Calculated properties

compound, symmetry, method, remark, result
Ruddlesden-Popper Ba2ZrS4 (001)/monoclinic ScTaO4 (010), -, r2SCAN+rVV10, -, work of separation 1.23 J/m²; shortest distance across 2.57 Å; interface dipole -0.983 eV
mullite-type Bi2Al4O9 (100) covered by fcc Ag (110), -, r2SCAN+rVV10 with HSE06 band edges, this method failed a lab check: a barrier's change between two metals on one substrate, electron barrier 1.25 eV; hole barrier 2.61 eV
BaCu2O2(001), No. 141, DFT-r2SCAN, -, surface energy 0.8 J/m2
GaAsP (P fraction 0.4375)/Al0.375Ga0.625As0.6875P0.3125 heterojunction on GaP(110), -, HSE06+SOC, -, electron barrier from the first layer into the second -0.211 eV; hole barrier from the first layer into the second 0.108 eV; calculated first layer's gap 1.60 eV; calculated second layer's gap 1.49 eV